First-principles data

Crystal, System, Functional, Remark, Out-of-plane 2D polarization (positive upward) [pC/m], Electrostatic potential step (vacuum above minus below) [V]
single CuInP2S6-type layer of AgLaP2Se6, "dipole-down state, relaxation started from a polar geometry", HSE06 on r2SCAN+rVV10 geometries, not checked against measurements; another form is lower than the polar one, -1.83, -0.207